ZnMn2SiS5 (space group P21, no. 4) was studied in r²SCAN+rVV10, where its energy of formation equals -0.94 eV per atom.